First-principles data

SiO₂ (amorphous, Si-CH₃ coverage 4.1 nm⁻²), Cl atom (in Cl3Zr; bonded to Zr; one of 3 alike) of reacted ZrCl4 (split into Cl3Zr (on O) and Cl (on Si)), adsorbed at an areal density of 0.69/nm²; r2SCAN ΔSCF on r2SCAN+rVV10 geometries (remark: its lab check passed, but had no case like this; one small patch, and a learned potential made the glass; other products may be lower); binding energy E_b of the chlorine 2p3/2 level with respect to the vacuum level of the surface without adsorbates (calibrated to one measured line) 204.53 eV
(0001)-oriented α-Al₂O₃ with its surface hydroxylated to 15.3 bridging OH per nm², Cl atom (in Cl3Si; bonded to Si; accepting an H bond from O; one of 3 alike) of the adsorbed product of the step O-H* + SiCl4 → O-SiCl3* + HCl, adsorbed at an areal density of 0.73/nm²; HSE06 ΔSCF on r2SCAN+rVV10 geometries (remark: its lab check passed, but had no case like this; the product may have lower forms); binding energy E_b of the chlorine 2p3/2 level with respect to the vacuum level of the surface without adsorbates (calibrated to one measured line) 204.62 eV
gaseous bismuth trichloride (BiCl3), Cl atom (bonded to Bi; one of 3 alike), free gas-phase molecule; RPBE ΔSCF on r2SCAN+rVV10 geometries (remark: its lab check passed, but lacked some of these elements); vacuum-referenced Cl 2p3/2 core-level binding energy calibrated against one experimental peak 205.30 eV; ΔBE(Cl 2p3/2) vs. Cl bonded to H in HCl(g) -2.09 eV
bare NiSi(010), in the setting Pnma, whose b is the shortest axis, Cl atom (bonded to Si of the surface; one of 2 alike) of reacted TaCl5 (split into Cl3Ta (on Ni and Si) and 2 × Cl (on Si)), coverage 0.89 per nm²; PBEsol ΔSCF on r2SCAN+rVV10 geometries (remark: its lab check passed, but had no case like this; the thin slab distorts; the surface is metastable, as it has a lower form; other products may be lower); Cl 2p3/2 core-level binding energy relative to E_F (calibrated against one experimental peak) 198.63 eV
Ru(0001)-(2×2) with 0.25 ML of O in hcp sites, Cl atom (in ClMoO2; bonded to Mo, and to Ru of the surface) of the adsorbed product of the step MoO2Cl2 → MoO2Cl* + Cl*, adsorbed at an areal density of 0.99/nm²; PBEsol ΔSCF on r2SCAN+rVV10 geometries (remark: its lab check passed, but had no case like this; the product may have lower forms); Cl 2p3/2 core-level binding energy relative to E_F (calibrated against one experimental peak) 198.90 eV
half-monolayer (2×1) phase of O in triply coordinated sites on Mo(110), Cl atom (in Cl3Hf; bonded to Hf) of the adsorbed product of the step HfCl4 → HfCl3* + Cl*, adsorbed at an areal density of 0.89/nm²; r2SCAN ΔSCF on r2SCAN+rVV10 geometries (remark: its lab check passed, but had no case like this; the product may have lower forms); Cl 2p3/2 core-level binding energy relative to E_F (calibrated against one experimental peak) 199.01 eV
F–Si(100)(2×1) with one Si–F bond per dimer atom, Cl atom (in AlCl2; bonded to Al; Cl-Al 2.07 Å) of reacted AlCl3 (split into AlCl2F (with F from the slab, on F) and Cl (on Si)), adsorbed at an areal density of 0.85/nm²; PBEsol ΔSCF on r2SCAN+rVV10 geometries (remark: its lab check passed, but had no case like this; other products may be lower); binding energy E_b of the chlorine 2p3/2 level with respect to the vacuum level of the surface without adsorbates (calibrated to one measured line) 205.12 eV
bare W(110), Cl atom (in ClSi; bonded to Si) of the adsorbed product of the step SiH2Cl2 → SiH2Cl* + Cl*, coverage 0.88 per nm²; RPBE ΔSCF on r2SCAN+rVV10 geometries (remark: its lab check passed, but had no case like this; the product may have lower forms); Cl 2p3/2 core-level binding energy relative to E_F (calibrated against one experimental peak) 199.44 eV
clean (100)-oriented TiN surface, Cl atom (bonded to Si, and to Ti of the surface; one of 3 alike) of intact adsorbed SiHCl3, adsorbed at an areal density of 0.86/nm²; PBEsol ΔSCF on r2SCAN+rVV10 geometries (remark: its lab check passed, but had no case like this; at best metastable, as a reacted form is lower); Cl 2p3/2 core-level binding energy relative to E_F (calibrated against one experimental peak) 199.76 eV
0.25 ML O(fcc)/Ir(111)-(2×2), Cl atom (in AlCl2; bonded to Al, and to Ir of the surface) of reacted AlMeCl2 (split into AlCl2 (on Ir and O) and CH3 (on O)), adsorbed at an areal density of 0.98/nm²; r2SCAN ΔSCF on r2SCAN+rVV10 geometries (remark: its lab check passed, but had no case like this; other products may be lower); Cl 2p3/2 core-level binding energy relative to E_F (calibrated against one experimental peak) 198.42 eV
hydroxylated (1̄11) face of monoclinic-phase HfO₂ bearing 2.3 terminal and 2.3 bridging OH groups per square nanometer, Cl atom (bonded to Si; accepting an H bond from O) of intact adsorbed Si(nPr)Cl3, adsorbed at an areal density of 0.76/nm²; HSE06 ΔSCF on r2SCAN+rVV10 geometries (remark: its lab check passed, but had no case like this; at best metastable, as a reacted form is lower); binding energy E_b of the chlorine 2p3/2 level with respect to the vacuum level of the surface without adsorbates (calibrated to one measured line) 204.04 eV
clean (111) surface of rhodium, Cl atom (bonded to 3 Rh of the surface) of reacted WCl6 (split into Cl5W (on Rh) and Cl (on Rh)), adsorbed at an areal density of 1.01/nm²; RPBE ΔSCF on r2SCAN+rVV10 geometries (remark: its lab check passed, but had no case like this; other products may be lower); Cl 2p3/2 core-level binding energy relative to E_F (calibrated against one experimental peak) 198.62 eV